DFT results

We ran PBEsol on HSE06 geometries on Be on C's site in 4H-SiC (P63mc) (4H polytype, charge -1, spin 1/2, on the quasi-cubic site of C, about Cs symmetry, nucleus: C with 4 Si at 1.86 to 1.90 Å, 3.19 Å from the atom with the most spin, mean of 2 alike) and found that its ¹³C Fermi contact term a is 2.90 MHz, its anisotropic ¹³C HFC A_aniso (A∥ = A_iso + 2A_aniso) is 1.89 MHz and its atomic spin population (Voronoi partitioning) is 0.016 electrons.
We ran r²SCAN on HSE06 geometries on Ge on C's site next to a vacancy of C in C (Fd-3m) (charge 0, spin 1, about D3d symmetry, nucleus: C with 3 C at 1.51 to 1.53 Å and 1 Ge at 2.02 Å, with the most spin, mean of 6 alike) (remark: in a test radical the isotropic part was over 25% off the all-electron value) and found that its ¹³C Fermi contact term a is 47.9 MHz and its anisotropic ¹³C HFC A_aniso (A∥ = A_iso + 2A_aniso) is 13.5 MHz.